Computed values

Calculations on Ba<sub>2</sub>Y<sub>2</sub>O<sub>5</sub> (space group C2/m, No. 12) with DFT-r2SCAN yield a V/N of 17.4 A^3/atom. With MACE-MPA-0 (machine-learned potential), we obtain for Cd<sub>4</sub>SSe<sub>2</sub>Te (space group Amm2, No. 38) a V/N of 30.8 A^3/atom. Calculations on ZnWN<sub>2</sub> (space group P6<sub>3</sub>/mmc, No. 194) with DFT-HSE06 yield a V/N of 9.8 A^3/atom. With r2SCAN+rVV10, we obtain for HgZn<sub>4</sub>STe<sub>4</sub> (space group R3m, No. 160) a V/N of 27.5 A^3/atom. Calculations on WMoRu<sub>6</sub> (space group P-3m1, No. 164) with DFT-PBEsol yield a V/N of 13.8 A^3/atom. With DFT-r2SCAN, we obtain for Y<sub>4</sub>Ni<sub>3</sub>RuGa (space group Cm, No. 8) a V/N of 19.5 A^3/atom. With DFT-PBEsol, we obtain for CdHg3Se3Te (space group R3m) a V/N of 30.2 A^3/atom. With DFT-HSE06, we obtain for V6MoMn (space group P4/mmm) a V/N of 12.9 A^3/atom. With EAM (force field), we obtain for Mo2Pd10CuAg3 (space group Amm2) a V/N of 15.4 A^3/atom. Calculations on Ca<sub>2</sub>AgGa<sub>5</sub> (space group Cmcm, No. 63) with DFT-r2SCAN yield a V/N of 20.5 A^3/atom. Calculations on Ga<sub>2</sub>Al<sub>3</sub>PAs<sub>4</sub> (space group Imm2, No. 44) with PET-MAD-S 1.6 (machine-learned potential) yield a V/N of 22.4 A^3/atom. Calculations on Mn<sub>2</sub>Fe<sub>2</sub>Co<sub>3</sub> (space group Imm2, No. 44) with MACE-MPA-0 (machine-learned potential) yield a V/N of 11.0 A^3/atom. Calculations on Ti<sub>2</sub>CoNi<sub>3</sub>Al<sub>10</sub> (space group Amm2, No. 38) with DFT-PBEsol yield a V/N of 13.6 A^3/atom. With DFT-HSE06, we obtain for Ta<sub>2</sub>RuNi<sub>5</sub> (space group Cmmm, No. 65) a V/N of 12.4 A^3/atom. Calculations on YLu7N4Bi4 (space group I-42m) with DFT-PBEsol yield a V/N of 21.5 A^3/atom. With PET-OMat-S (machine-learned potential), we obtain for Ti<sub>4</sub>CrGe<sub>3</sub> (space group I4/mcm, No. 140) a V/N of 15.2 A^3/atom. Calculations on IrRh<sub>2</sub>S<sub>8</sub> (space group P-1, No. 2) with DFT-PBEsol yield a V/N of 16.1 A^3/atom. With r2SCAN+D3(BJ), we obtain for Ca<sub>3</sub>Mg<sub>4</sub>Sc (space group P4/mmm, No. 123) a V/N of 28.4 A^3/atom. Calculations on TiNb<sub>5</sub>Ni<sub>6</sub> (space group Immm, No. 71) with PET-OMat-S (machine-learned potential) yield a V/N of 14.3 A^3/atom. Calculations on Mg<sub>4</sub>Zr<sub>4</sub>PdAu<sub>3</sub>In<sub>4</sub> (space group P-43m, No. 215) with PET-OMat-S (machine-learned potential) yield a V/N of 20.4 A^3/atom. With DFT-PBEsol, we obtain for NbV<sub>2</sub>Ru<sub>6</sub>Zn<sub>3</sub> (space group Immm, No. 71) a V/N of 13.5 A^3/atom. Calculations on SrGeOSe<sub>2</sub> (space group P2<sub>1</sub>2<sub>1</sub>2<sub>1</sub>, No. 19) with DFT-r2SCAN yield a V/N of 24.9 A^3/atom. Calculations on Mo3As (space group Pm-3n) with rSCAN yield a V/N of 15.0 A^3/atom. With Stillinger-Weber (force field), we obtain for ZnCd4SeS4 (space group P1) a V/N of 24.4 A^3/atom.